compound	case	method	remark	¹⁷⁷Hf isotropic hyperfine parameter a_iso [MHz]	¹⁷⁷Hf dipolar HFC A_dip (A∥ = A_iso + 2A_dip) [MHz]
baddeleyite-type hafnium dioxide	lanthanum substituting for hafnium paired with zirconium substituting for hafnium, charge 0, spin 1/2, about C1 symmetry, nucleus: Hf with 7 O at 2.03 to 2.22 Å, 3.12 Å from the atom with the most spin	HSE06	the isotropic part lacks core polarization	-7.28	-0.32